DFT results

HISS gives Al2Ga2In3As7 (I-4m2, tetragonal) a lowest zone-centre optic mode frequency (negative when imaginary) of 44.26 cm-1.
DFT-LDA predicts that C54 titanium digermanide (Fddd, orthorhombic) (under biaxial strain of -1% in the (100) plane) has a lowest zone-centre optic mode frequency (negative when imaginary) of 91.51 cm-1.
r²SCAN+rVV10 predicts that Ge2S3 (R-3, rhombohedral) (ε_[0001] = +2%, uniaxial) has a lowest zone-centre optic mode frequency (negative when imaginary) of 88.24 cm-1.
HSE06 hybrid DFT predicts that AuPtRhTi (Pmmm, orthorhombic) has a lowest zone-centre optic mode frequency (negative when imaginary) of 51.16 cm-1.
r2SCAN meta-GGA predicts that In6PSb5 (C222, orthorhombic) (sheared by +6.75% between the [100] and [010] axes) has a lowest zone-centre optic mode frequency (negative when imaginary) of 39.96 cm-1.
GGA-PBEsol predicts that half-Heusler RhZrSb has a lowest zone-centre optic mode frequency (negative when imaginary) of 186.7 cm-1, an isotropic average of the lattice thermal conductivity tensor at room temperature of 19.84 W/m-K and an orientation-averaged phonon thermal conductivity at room temperature for isotopically pure material of 20.58 W/m-K.
rVV10 predicts that CoFCl (P2_1/m, monoclinic) has a lowest zone-centre optic mode frequency (negative when imaginary) of 85.39 cm-1.
DFT-LDA predicts that HfNi2Ga (Fm-3m) has a lowest zone-centre optic mode frequency (negative when imaginary) of 119.0 cm-1.
DFT-LDA gives BiSnIn (F-43m, cubic) a lowest zone-centre optic mode frequency (negative when imaginary) of 69.34 cm-1.
rev-vdW-DF2 predicts that WC-type zirconium monotelluride has a lowest zone-centre optic mode frequency (negative when imaginary) of 202.7 cm-1.
GGA-PBEsol gives GaSrPO (P3m1, trigonal) a lowest zone-centre optic mode frequency (negative when imaginary) of 102.0 cm-1, a mean clamped-ion dielectric constant of 7.215, an isotropic average of the lattice thermal conductivity tensor at room temperature of 8.940 W/m-K, a κph(300 K) perpendicular to the c axis of 9.899 W/m-K, a c-axis lattice thermal conductivity at room temperature of 7.021 W/m-K and an orientation-averaged phonon thermal conductivity at room temperature for isotopically pure material of 9.037 W/m-K.
GGA-PBEsol predicts that TaLiNaCsS4 (I-4, tetragonal) (at 4 GPa) has a lowest zone-centre optic mode frequency (negative when imaginary) of 45.81 cm-1, a mean clamped-ion dielectric constant of 4.753, a static refractive index n(0) averaged over directions of 2.180 and a birefringence Δn (ne − no) of 0.044.
DFT-LDA predicts that PtRuZrSc (F-43m, cubic) (under biaxial strain of +2% in the (001) plane) has a lowest zone-centre optic mode frequency (negative when imaginary) of 115.3 cm-1.
PET-MAD-S 1.6 (machine-learned potential) predicts that BaAgBiTe3 (P21/m) has a lowest zone-centre optic mode frequency (negative when imaginary) of 29.26 cm-1, an isotropic average of the lattice thermal conductivity tensor at room temperature of 0.675 W/m-K and an orientation-averaged phonon thermal conductivity at room temperature for isotopically pure material of 0.676 W/m-K.
PET-OMAD-S+D3(BJ) (machine-learned potential) gives YNaSSe (R3m, rhombohedral) a lowest zone-centre optic mode frequency (negative when imaginary) of 136.5 cm-1.
r2SCAN meta-GGA gives Al4InSb5 (I-4m2, tetragonal) (under biaxial strain of -2.4% in the (001) plane) a lowest zone-centre optic mode frequency (negative when imaginary) of 41.05 cm-1, a mean clamped-ion dielectric constant of 10.78 and a static refractive index n(0) averaged over directions of 3.284.
GGA-PBEsol predicts that BiBa2SbO6 (C2/m, monoclinic) (+3% strain along the [100] axis, no transverse cell relaxation) has a lowest zone-centre optic mode frequency (negative when imaginary) of -31.31 cm-1, a mean clamped-ion dielectric constant of 5.588 and a static refractive index n(0) averaged over directions of 2.364.
GGA-PBEsol gives Al3InAs2Sb2 (R3m, rhombohedral) (under biaxial strain of -1.5% in the (0001) plane) a lowest zone-centre optic mode frequency (negative when imaginary) of 37.91 cm-1.
HSE06 hybrid DFT predicts that CuAgSb (F-43m, cubic) has a lowest zone-centre optic mode frequency (negative when imaginary) of 105.7 cm-1.
GGA-PBEsol predicts that NiRhTa (P6_3/mmc, hexagonal) has a lowest zone-centre optic mode frequency (negative when imaginary) of 97.10 cm-1, a 300 K lattice-scattering resistivity in the basal plane of 22.60 μΩ·cm, a phonon contribution to the c-axis resistivity at room temperature of 28.12 μΩ·cm, a λe-ph of 0.126 and a conduction-electron mean free path at room temperature of 14.07 nm.
r2SCAN meta-GGA gives Sr3SSe2 (P-3m1, trigonal) a lowest zone-centre optic mode frequency (negative when imaginary) of 79.66 cm-1, a mean clamped-ion dielectric constant of 4.558, a static refractive index n(0) averaged over directions of 2.135 and a birefringence Δn (ne − no) of -0.003.
GFN1-xTB (tight binding) gives In4P3Sb (Pmm2, orthorhombic) (in the In4As3Sb lattice) a lowest zone-centre optic mode frequency (negative when imaginary) of 22.30 cm-1.
GGA-PBEsol gives AgMgSr2 (P4mm, tetragonal) a lowest zone-centre optic mode frequency (negative when imaginary) of 61.44 cm-1.
GFN1-xTB (tight binding) predicts that lead diselenide (PbSe2) (I4/mcm, tetragonal) (ε_[100] = +0.75%, uniaxial) has a lowest zone-centre optic mode frequency (negative when imaginary) of 37.36 cm-1.